Task: estimate the WC result for Hg3ZnSe3Te [Pmm2] (remark: doubtful: it includes the strain energy of another functional's geometry).
Answer: enthalpy of formation -0.28 eV atom⁻¹

Q: What does r2SCAN+D3(BJ) give for GeS4Te [P2/m]?
A: The enthalpy of formation is -0.12 eV atom⁻¹.

Q: What does r2SCAN+D3(BJ) give for RePtS2Se2 [Pm] (remark: doubtful: it includes the strain energy of another functional's geometry)?
A: The enthalpy of formation is -0.29 eV atom⁻¹.

Task: estimate the r2SCAN+SOC result for AuHg2InS4 [Pmn2_1] (remark: doubtful: it includes the strain energy of another functional's geometry).
Answer: enthalpy of formation -0.35 eV atom⁻¹

Q: What does optB88-vdW give for NbSb [P2_13] (remark: doubtful: it includes the strain energy of another functional's geometry)?
A: The enthalpy of formation is 0.02 eV atom⁻¹.

Q: What does WC give for MnPt2Sb [Fm-3m] (remark: doubtful: it includes the strain energy of another functional's geometry)?
A: The enthalpy of formation is -0.18 eV atom⁻¹.

Task: estimate the SevenNet-l3i5 (machine-learned potential) result for AsGa4NP2 [Pmm2].
Answer: enthalpy of formation -0.24 eV atom⁻¹

Q: What does rMS-RPBEl give for Hf2Si3C5 [I-4m2] (remark: doubtful: it includes the strain energy of another functional's geometry)?
A: The enthalpy of formation is -0.13 eV atom⁻¹.

Task: estimate the PET-OMAD-S (machine-learned potential) result for CsSb [P2_1/c].
Answer: enthalpy of formation -0.47 eV atom⁻¹

Task: estimate the MACE-MPA-0 (machine-learned potential) result for HfTiMoS6 [R3] (remark: doubtful: it includes the strain energy of another functional's geometry).
Answer: enthalpy of formation -1.11 eV atom⁻¹

Task: estimate the RPA@PBEsol result for Pt5FeZn4 [P4/mmm] (remark: doubtful: it includes the strain energy of another functional's geometry).
Answer: enthalpy of formation -0.58 eV atom⁻¹

Q: What does MACE-MPA-0 (machine-learned potential) give for B2O6PbSn [R-3]?
A: The enthalpy of formation is -2.14 eV atom⁻¹.

Task: estimate the MACE-MPA-0 (machine-learned potential) result for Co2Ga4NiY [R-3m].
Answer: enthalpy of formation -0.41 eV atom⁻¹

Q: What does LAK give for AsClTe [C2/m] (remark: doubtful: it includes the strain energy of another functional's geometry)?
A: The enthalpy of formation is -0.32 eV atom⁻¹.

Q: What does PET-OMAD-S (machine-learned potential) give for As4HgMgSi2 [Aem2]?
A: The enthalpy of formation is -0.11 eV atom⁻¹.

Task: estimate the mBEEF result for In4S4Si [Cc] (remark: doubtful: it includes the strain energy of another functional's geometry).
Answer: enthalpy of formation -0.44 eV atom⁻¹